DFT results

According to Meep, on r²SCAN with the gap of HSE06, Sc5Zr4TiCo5Ni5As10 in R3m (remark: a lower bound) has a wire-grid extinction ratio at 365 nm of 67.6 dB.
At the DFT (r2SCAN) level, Ca2Cu3Zn14 in R-3m (spin-orbit: if heavy) shows a resistivity at 300 K of a square wire 8 nm wide in r2SCAN, with any correction for spin-orbit coupling of 30.8 μΩ cm.
At the Boltzmann equation in r²SCAN+U level, NiCr2O7 in Cmcm (temperature: 300) (remark: without scattering by spins) shows a mean lattice thermal conductivity in r2SCAN+U at 300 K of 1.42 W/(m K), a lattice thermal conductivity in its worst direction at 300 K by the Boltzmann equation in r2SCAN+U of 1.13 W/(m K) and a ratio of the best direction's lattice thermal conductivity to the worst's at 300 K by the Boltzmann equation in r2SCAN+U of 1.73.
At the r²SCAN+rVV10 level, Ti3Ru3SiP2(20-21) in P-62m shows a surface energy of 2.36 J/m².
At the DFT (r2SCAN) level, Y3S4 in Pm-3m shows a spin polarisation of the current, negative for the minority spin of 0.00 %, a lowest plasma frequency of any direction of 3.87 eV, a highest plasma frequency of any direction of 3.87 eV, a resistivity times mean free path of 27.0 10⁻¹⁶ Ω m², a resistivity times mean free path, along the best axis of 27.0 10⁻¹⁶ Ω m² and a resistivity times mean free path, along the worst axis of 27.0 10⁻¹⁶ Ω m².
At the DFT (r2SCAN) level, Al2Ge2S7 in Pmn2_1 shows a volume of 25.6 Å³ per atom.
At the revTPSS level, Mg2Hg in P4/nmm shows a formation energy of -0.18 eV per atom. In the lab, Mg2Hg (phase not stated) shows a formation enthalpy of -79.9 kJ/mol (298 K, Knudsen effusion mass spectrometry).
According to linear response in r²SCAN, MoB4 in R-3m (spin-orbit: if heavy) has an electron-phonon coupling λ of 0.31.